Formula; Case; Functional; Remark; Intensity-weighted mean harmonic frequency [cm⁻¹]
α-cristobalite SiO2(101) with 4.9 single silanols per nm²; "band of the O-H stretch of weakly hydrogen-bonded OH bonded to Si (the higher in wavenumber of 2 such; 2 modes per cell) at the reacting site before the step O-H* + SiMe3(NMe2) → O-SiMe3* + HNMe2, 1.6 nm² cell"; HSE06-D3(BJ); such values missed their lab check in r2SCAN+rVV10; 3840